Simulation summary

A surface O atom (bonded to 3 Al; accepting an H bond from O; 2.9 Å below the adsorbate-free surface's top heavy atom) beside the adsorbed product of the step O-H* + Si2Cl6 → O-Si(SiCl3)Cl2* + HCl (SiCl3 = trichlorosilyl) on amorphous Al2O3 surface at a coverage of 7.2 OH per nm² (coverage 0.90 per nm²) was studied in r2SCAN+rVV10 (remark: one small patch, and a learned potential made the glass; the surface is metastable, as it has a lower form; the product may have lower forms), where its smallest bonded O–Al distance equals 1.79 Å, its largest bond length d(O–Al) equals 1.96 Å and its H···acceptor distance of the hydrogen bond accepted from O equals 1.54 Å.